Within DFT-r2SCAN, Y3SnN2 in P63/mmc is found to have a magnetic moment per atom of 0.00 μ_B/atom.